DFT results

formula	method	remark	result
CuAlO<sub>2</sub> doped with magnesium (10^20.3 atoms/cm³) and silver (10^16 atoms/cm³) at a growth temperature of 1100 °C, an anion share of 1 and a copper share of 0.9	VASP (PBEsol with hybrid band edges)	-	log10 of the compensating charge density in cm⁻³ 18.71; chemical potential excess over saturation -0.0367 eV
zinc-doped AlSb with a dopant concentration of 10^19.3 cm⁻³, annealed at 350 °C after growth at 400 °C, an anion share of 0.45 and a hydrogen partial pressure of 10^−3 bar	VASP (PBEsol)	an upper limit	log10 of the compensating charge density in cm⁻³ 12
SnS, doped with 10^19.46 cm⁻³ Na and 10^19.4 cm⁻³ Pb, grown at 200 °C with anion share 1	VASP (PBEsol with hybrid band edges)	an upper limit	log10 of the compensating charge density in cm⁻³ 12
BAs, doped with 10^16.3 cm⁻³ Be, grown at 900 °C with anion share 0.15 and 10^−3 bar of hydrogen, annealed at 900 °C	VASP (PBEsol with hybrid band edges)	an upper limit	log10 of the compensating charge density in cm⁻³ 12
Ga-doped Ge with a doping level of 10^19 cm⁻³ and a growth temperature of 1200 °C	our DFT code (r²SCAN)	an upper limit	log10 of the compensating charge density in cm⁻³ 12
CuAlO2, doped with 10^16.1 cm⁻³ Be, grown at 700 °C with anion share 1 and copper share 1	VASP (PBEsol)	-	log10 of the compensating charge density in cm⁻³ 14.08; chemical potential excess over saturation -0.501 eV
GaP (dopant: Be, doping density: 10^17.1/cm³, growth: 750 °C at anion share 0.4)	HSE (33% exact exchange) defect energies in mass action	an upper limit	log10 of the compensating charge density in cm⁻³ 12
zinc-doped GaAs with a dopant concentration of 10^17.44 cm⁻³, annealed at 600 °C after growth at 600 °C, an anion share of 0.4 and a hydrogen partial pressure of 10^−4 bar	HSE (33% exact exchange) defect energies in mass action	an upper limit	log10 of the compensating charge density in cm⁻³ 12